Calculated properties

amorphous InGaZnO4 of low density (5.24 g/cm³), O atom (neighbours Ga at 1.87 Å (which has 4 O), In at 2.03 Å (5 O), In at 2.19 Å (5 O); 2.39 Å from the defect) at an O vacancy (charge +2; the missing O was bonded to 1 In and 2 Zn; nearest metals Zn at 2.2 Å, In at 2.4 Å, Zn at 3.0 Å, Ga at 3.1 Å and Ga at 3.2 Å)
functional: LAK with a full core hole on r2SCAN geometries
remark: such values missed their lab check; a learned potential made the glass
O K-edge absorption onset shift relative to the same atom without the defect: -1.09 eV
O K-edge XANES centroid shift (same atom, with defect minus without): -0.41 eV